With RPBE-D3//r2SCAN+rVV10, we obtain for SiH4 adsorbed on bare amorphous Al2O3 (coverage 0.90 per nm², reacted: split into SiH3 (on O) and H (on Al), 1 Si-H bond opened) (remark: not checked against measurements; one small patch, and a learned potential made the glass; other products may be lower) a reactive adsorption energy from the gas (negative if exothermic) of -1.22 eV.
Calculations on an isolated system of one neutral xenon atom and one neutral thallium atom (lowest-energy state found, with respect to the isolated atoms) with scalar-relativistic Hartree-Fock (remark: not checked against measurements; lacks spin-orbit coupling, which matters here) yield an E_int at R = 2 Å of 11.01 eV, an E_int at R = 2.2 Å of 6.108 eV, an E_int at R = 2.4 Å of 3.450 eV, an E_int at R = 2.6 Å of 1.968 eV, an E_int at R = 2.8 Å of 1.126 eV and an E_int at R = 3 Å of 0.644 eV.
With optB88-vdW//rev-vdW-DF2, we obtain for the reaction SiClF3* → SiClF2* + F* on Co/Si-terminated CoSi(100) (remark: not checked against measurements) a reaction energy with each species adsorbed separately of -0.66 eV.
Calculations on the dissociation of CH3* into CH2* and H* on Si-terminated hexagonal MoSi2(10-11) with RPBE//rev-vdW-DF2 yield a transition-state energy relative to the adsorbed reactant of 1.07 eV.
With PBE0-D3(BJ), we obtain for the gas-phase reaction CdF → Cd + F a bond dissociation enthalpy at 298 K of 248.2 kJ/mol and a reaction entropy ΔS_r (298 K, 1 bar) of 85 J/(mol K).
With r2SCAN-D4//ωB97X-D3(BJ), we obtain for the gas-phase dissociation CoMe(CO)2 → CoMe(CO) + CO (remark: not checked against measurements) a bond cleavage energy at 0 K of 1.22 eV.
With harmonic transition-state theory on r2SCAN+rVV10//rev-vdW-DF2, we obtain for the reaction cyclo[CH(CH3)CH2CH2CH2CH2]* → cyclo[C(CH3)CH2CH2CH2CH2]* + H* on Si-terminated PtSi(011) (axes b < a < c) (remark: the same calculation in rev-vdW-DF2 missed its lab check on barriers; further bonds break past the saddle) a log10(k_f/s⁻¹) at 200 °C of 4.3, a log10(k_f/s⁻¹) at 300 °C of 5.7, a log10(k_f/s⁻¹) at 400 °C of 6.7, a log10 k_b (s⁻¹ per site, unit coverages) at 300 °C of -5.0 and a log10 of the reactive sticking probability at 300 °C of -6.1.
Calculations on the aqueous oxidation of the Si-H bond of Si(OSiH3)3-H (a cluster model of silicon's native oxide) by peracetic acid with HF (multi-step oxidation pathway, 3 extra explicit waters, 1 mol L⁻¹ pre-associated etchant) with ωB97M-V/SMD//B3LYP-D4 (remark: this method missed its lab check) yield a ΔE_el(separated reactants → reactant complex) of -28.8 kJ/mol, an electronic energy of TS1 (Si–O bond formation and H transfer) relative to the separated reactants of 12.5 kJ/mol, an electronic energy change on forming the intermediate adduct from the isolated reactants of 6.9 kJ/mol, an electronic energy of the second transition state relative to the separated reactants (H-O forms, Si-H breaks, O-O breaks and 2 H transfers) of 47.5 kJ/mol and an electronic energy ΔE of the product complex referenced to the free reactants of -503.3 kJ/mol.